Simulation summary

RaB₂S₄ [I4] was studied in r2SCAN+rVV10, where its formation energy per atom equals -1.1 eV atom⁻¹.
La₂Cu₂I [P6₃/mmc] was studied in r²SCAN, where its intrinsic resistivity at 300 K equals 91 μΩ·cm.
Tm₂O₂Se [I4/mmm] was studied in HSE06 (remark: 4f levels left out), where its calculated Eg^dir equals 3.42 eV.
LiBa2AgAs2 [P-6m2] was studied in PBE, where its magnetic moment per atom equals 0.0 μ_B/atom.